Simulation summary

Formula  Space group  System  Theory  Remark  Result
gas-phase reaction Ti(NMe2)3(OEt) → TiH(NMe2)3 + MeCHO  -  -  transition-state theory on ωB97M-V//PBE0-D3(BJ)  not checked against measurements  log10[k∞(200 °C)/s⁻¹] -11.7; log10[k∞(300 °C)/s⁻¹] -7.4; log10[k∞(400 °C)/s⁻¹] -4.3
amorphous In-Ga-Zn-O (In:Ga:Zn = 1:1:4)  -  Zn atom (bonded to 4 O; 3.98 Å from the defect) at interstitial H (charge -1; as H on metal; nearest metals Zn at 1.7 Å, Zn at 1.8 Å, Zn at 2.4 Å, Zn at 2.6 Å and Zn at 2.6 Å)  HSE06 on r2SCAN geometries  such values missed their lab check; a learned potential made the glass; usually not the lowest form at this charge  zinc-67 quadrupolar coupling C_Q -20.0 MHz
TaPt3  Pmmn  geometry optimized at the r²SCAN level, axis convention a < c < b  PBEsol + Boltzmann transport with a constant mean free path  the same calculation in r2SCAN missed its lab check; so anisotropic that a polycrystal's value can lie far from the mean  ordinary R_H (B ∥ a, B → 0, 295 K) 3.10 ×10⁻¹⁰ m³/C; low-field ordinary Hall constant at 295 K for a field applied along the b direction (positive if hole-like) 2.77 ×10⁻¹⁰ m³/C; low-field ordinary Hall coefficient R_H at 295 K for B ∥ c 1.49 ×10⁻¹⁰ m³/C; ordinary Hall coefficient R_0 in the weak-field limit at 295 K, averaged over directions (negative for electron-like carriers) 2.45 ×10⁻¹⁰ m³/C
amorphous MoO3 with 4.1 OH per nm² (a model of molybdenum's native oxide)  -  reaction O-H* + Mo(NtBu)2(NMe2)2 → O-Mo(NtBu)(NHtBu)(NMe2)2* (Mo(NtBu)2(NMe2)2 = bis(tert-butylimido)bis(dimethylamido)molybdenum), 1.46 nm² cell, gas at 10 Pa  transition-state theory on rev-vdW-DF2//r2SCAN+rVV10  this method missed its lab check on sticking probabilities; a lower path may exist; an electron probably moves on adsorption; one patch of a glass that a learned potential made; the adsorbed molecule is an ion; with estimated vibrations  log10 of the forward rate constant from the adsorbed state (s⁻¹) at 250 °C 6.5